Computed values

With hybrid DFT (HSE06), we obtain for a Sn substitutional on Hf complexed with a F substitutional on O in monoclinic HfO2 [P2_1/c] (charge 0, spin 1/2, on the O site with 3 Hf at a mean 2.08 Å, about C1 symmetry, nucleus: O with 3 Hf at 2.12 to 2.22 Å and 1 Sn at 2.32 Å, 2.32 Å from the atom with the most spin) (remark: this charge is never the stable one) a principal ¹⁷O hyperfine value (smallest in size) of -40.7 MHz, a principal ¹⁷O hyperfine value (middle in size) of -40.9 MHz, a principal ¹⁷O hyperfine value (largest in size) of -67.8 MHz and a core-polarization part of the isotropic ¹⁷O hyperfine coupling of 6.65 MHz. With hybrid DFT (HSE06), we obtain for an Ir substitutional on Al in alpha-Al2O3 [R-3c] (charge +1, spin 1/2, about C3 symmetry, nucleus: O with 3 Al at 1.85 to 2.01 Å and 1 Ir at 1.97 Å, 1.97 Å from the atom with the most spin, mean of 3 alike) a principal ¹⁷O hyperfine value (smallest in size) of 2.95 MHz, a principal ¹⁷O hyperfine value (middle in size) of 4.71 MHz, a principal ¹⁷O hyperfine value (largest in size) of -24.6 MHz and a core-polarization part of the isotropic ¹⁷O hyperfine coupling of 6.36 MHz. With hybrid DFT (HSE06), we obtain for an O vacancy defect complexed with a W substitutional on Hf in HfZrO4 [Pc] (polar orthorhombic phase, Hf and Zr in alternate (001) planes, charge 0, spin 1, on the O site with 2 Hf and 2 Zr at a mean 2.19 Å, about C1 symmetry, nucleus: O with 1 W at 2.07 Å, 1 Hf at 2.12 Å and 1 Zr at 2.12 Å, 2.07 Å from the atom with the most spin) a principal ¹⁷O hyperfine value (smallest in size) of 0.28 MHz, a principal ¹⁷O hyperfine value (middle in size) of -0.80 MHz, a principal ¹⁷O hyperfine value (largest in size) of 6.34 MHz and a core-polarization part of the isotropic ¹⁷O hyperfine coupling of 1.48 MHz. Calculations on a Ga substitutional on Zr in monoclinic ZrO2 (charge +1, spin 1, about C1 symmetry, nucleus: O with 1 Ga at 1.98 Å and 3 Zr at 2.24 to 2.41 Å, 2.86 Å from the atom with the most spin) with hybrid DFT (HSE06) (remark: a lower, rearranged state exists) yield a principal ¹⁷O hyperfine value (smallest in size) of -0.18 MHz, a principal ¹⁷O hyperfine value (middle in size) of 1.65 MHz, a principal ¹⁷O hyperfine value (largest in size) of -11.8 MHz and a core-polarization part of the isotropic ¹⁷O hyperfine coupling of 3.99 MHz. Calculations on a Si-on-Hf antisite defect complexed with a Si-on-Hf antisite defect in tetragonal HfSiO4 [I4_1/amd] (charge +3, spin 3/2, about C1 symmetry, nucleus: O with 1 Si at 1.64 Å and 2 Hf at 2.15 to 2.22 Å, 4.43 Å from the atom with the most spin) with hybrid DFT (HSE06) yield a principal ¹⁷O hyperfine value (smallest in size) of -0.03 MHz, a principal ¹⁷O hyperfine value (middle in size) of -0.13 MHz, a principal ¹⁷O hyperfine value (largest in size) of -11.6 MHz and a core-polarization part of the isotropic ¹⁷O hyperfine coupling of 3.09 MHz. Calculations on a Ti substitutional on Mg complexed with a B substitutional on Mg in MgO (charge +1, spin 1, about C1 symmetry, nucleus: O with 5 Mg at 2.09 to 2.13 Å and 1 Ti at 2.13 Å, 2.13 Å from the atom with the most spin) with hybrid DFT (HSE06) yield a principal ¹⁷O hyperfine value (smallest in size) of 2.56 MHz, a principal ¹⁷O hyperfine value (middle in size) of 3.17 MHz, a principal ¹⁷O hyperfine value (largest in size) of -3.87 MHz and a core-polarization part of the isotropic ¹⁷O hyperfine coupling of 0.80 MHz.